According to optB88-vdW//rev-vdW-DF2, the reaction AlCpCl* → Al(Cp)* + Cl* on Al/Rh-terminated RhAl(110) (remark: the same calculation in rev-vdW-DF2 missed its lab check) has an activation barrier relative to the adsorbed reactant of 0.47 eV.
At the r²SCAN+rVV10//rev-vdW-DF2 level, the elementary step SiC* -> C* + Si* on the Rh(111) surface (remark: the same calculation in rev-vdW-DF2 missed its lab check; the slab's lower magnetic state isn't used) shows an activation barrier relative to the adsorbed reactant of 0.22 eV.
At the optB88-vdW//rev-vdW-DF2 level, *SiCl₂OCH(CH₂N(CH₃)₂)(CH₃) dissociation to *dmap + *SiCl₂ on the Si termination of NiSi₂(111) (dmap: 1-dimethylamino-2-propoxide) (remark: the same calculation in rev-vdW-DF2 missed its lab check) shows an activation barrier relative to the adsorbed reactant of 0.67 eV.
At the optB88-vdW//rev-vdW-DF2 level, CH₂C(CH)OH(ads) → CH₂C(CH)O(ads) + H(ads) on the Ru(101̄5) surface (remark: the same calculation in rev-vdW-DF2 missed its lab check) shows an activation barrier relative to the adsorbed reactant of 0.41 eV.
According to RPBE//rev-vdW-DF2, the reaction WO2* → WO* + O* on W(110) has an activation barrier relative to the adsorbed reactant of 1.16 eV and an E_a,app (from the gas-phase reactant) of -4.18 eV.
According to rev-vdW-DF2, the reaction Al(N(CH3)2)2* → Al(N(CH3)2)* + N(CH3)2* on Al-terminated Al3Ti(110) (remark: this method missed its lab check) has an activation barrier relative to the adsorbed reactant of 1.16 eV.
At the optB88-vdW//rev-vdW-DF2 level, the surface reaction Co(CH₂CHCH₂)(CO)₃_ads → Co(CH₂CHCH)(CO)₃_ads + H_ads on CoSi(100), Co/Si termination (remark: the same calculation in rev-vdW-DF2 missed its lab check) shows an activation barrier relative to the adsorbed reactant of 0.54 eV and an E_a,app (from the gas-phase reactant) of -1.40 eV.
At the RPBE//rev-vdW-DF2 level, the surface reaction CH₃O_ads → HCHO_ads + H_ads on CoAl(110), Al/Co termination shows an activation barrier relative to the adsorbed reactant of 0.86 eV.
At the RPBE//rev-vdW-DF2 level, Al(CH₃O)Cl₂(a) → Al(CH₃O)Cl(a) + Cl(a) on the Al-terminated (110) face of Al₃Ta (remark: the top lies below the separated reactants or products) shows an activation barrier relative to the adsorbed reactant of 0.45 eV and an E_a,app (from the gas-phase reactant) of -1.40 eV.
At the optB88-vdW//rev-vdW-DF2 level, the reaction SiClF3* → SiF3* + Cl* on Si-terminated PtSi(011) (axes b < a < c) (remark: the same calculation in rev-vdW-DF2 missed its lab check) shows an activation barrier relative to the adsorbed reactant of 0.56 eV and an E_a,app (from the gas-phase reactant) of 0.19 eV.
According to r²SCAN+rVV10//rev-vdW-DF2, the reaction Al(N(CH3)2)2(acac)* → Al(N(CH3)2)(acac)* + N(CH3)2* on Al-terminated RuAl(100) (acac: acetylacetonate) (remark: the same calculation in rev-vdW-DF2 missed its lab check; the program warned about an electronic state) has an activation barrier relative to the adsorbed reactant of 0.31 eV and an E_a,app (from the gas-phase reactant) of -3.15 eV.
At the optB88-vdW//rev-vdW-DF2 level, *CH₃O → *CH₃ + *O on t-MoSi₂(112) (tetragonal phase, Si-terminated) (remark: the same calculation in rev-vdW-DF2 missed its lab check) shows an activation barrier relative to the adsorbed reactant of 1.93 eV.
According to RPBE//rev-vdW-DF2, CHCHO(ads) → C₂H₂(ads) + O(ads) on the Cu(111) surface has an activation barrier relative to the adsorbed reactant of 1.86 eV.
According to r²SCAN+rVV10//rev-vdW-DF2, the reaction Cu(dmap)2* → Cu(CH3N(CH3)CH2C(CH3)O)(dmap)* + H* on Al-terminated θ-CuAl2(001) precovered with 15.9 Al per nm² (1.83 nm² cell, dmap: 1-dimethylamino-2-propoxide) (remark: the same calculation in rev-vdW-DF2 missed its lab check on clean surfaces' barriers; an adsorbed state may be short-lived) has an activation barrier relative to the adsorbed reactant of 1.64 eV.
According to RPBE//rev-vdW-DF2, the reaction Me-amd* → CH3CNCH3* + CH3N* on Si-terminated IrSi(011) (axes b < a < c) (Me-amd: N,N'-dimethylacetamidinate) has an activation barrier relative to the adsorbed reactant of 1.33 eV.
According to rev-vdW-DF2, decomposition of surface-bound CNH₂ to NH₂* and a carbon adatom on Si-terminated C54 TiSi₂ (111) (remark: this method missed its lab check) has an activation barrier relative to the adsorbed reactant of 0.53 eV.
According to r²SCAN+rVV10//rev-vdW-DF2, the reaction cyclo[CH2CH2CH2CHCH]* → cyclo[CH2CH2CHCHCH]* + H* on Co/Si-terminated CoSi2(110) (remark: the same calculation in rev-vdW-DF2 missed its lab check) has an activation barrier relative to the adsorbed reactant of 0.77 eV and an E_a,app (from the gas-phase reactant) of -0.77 eV.
According to rev-vdW-DF2, the reaction Al(CH3CH(CH2)CH3)(iPr-amd)* → Al(iPr-amd)* + CH3CH(CH2)CH3* on Al/Ni-terminated NiAl(110) (iPr-amd: N,N'-diisopropylacetamidinate) (remark: this method missed its lab check) has an activation barrier relative to the adsorbed reactant of 0.69 eV.
At the optB88-vdW//rev-vdW-DF2 level, BHF(ads) → BF(ads) + H(ads) on the Mo(110) surface (remark: the same calculation in rev-vdW-DF2 missed its lab check) shows an activation barrier relative to the adsorbed reactant of 0.08 eV.
According to optB88-vdW//rev-vdW-DF2, the elementary step SiBr₃Cl* → SiBr₂Cl* + Br* on the Si-terminated (210) surface of TiSi (cell with b < c < a) (remark: the same calculation in rev-vdW-DF2 missed its lab check; the saddle is mainly another motion than the bond's breaking) has an activation barrier relative to the adsorbed reactant of 0.20 eV and an E_a,app (from the gas-phase reactant) of -0.66 eV.
At the RPBE//rev-vdW-DF2 level, H abstraction from adsorbed AlH₂(N(CH₃)₃), giving AlH(N(CH₃)₃)* + H*, on Al/Sc-terminated Al₃Sc(111) shows an activation barrier relative to the adsorbed reactant of 0.42 eV.
At the rev-vdW-DF2 level, the reaction CCHCHCCCH2CC* → CCHCHCCCHCC* + H* on Ir(211) (remark: this method missed its lab check) shows an activation barrier relative to the adsorbed reactant of 1.06 eV.
At the optB88-vdW//rev-vdW-DF2 level, the reaction NH2NH* → NH2N* + H* on N/Ti-terminated TiN(100) (remark: the same calculation in rev-vdW-DF2 missed its lab check) shows an activation barrier relative to the adsorbed reactant of 1.54 eV.
At the RPBE//rev-vdW-DF2 level, the surface reaction CHNH_ads → HCN_ads + H_ads on HfN(100), Hf/N termination (remark: the program warned about an electronic state) shows an activation barrier relative to the adsorbed reactant of 1.45 eV.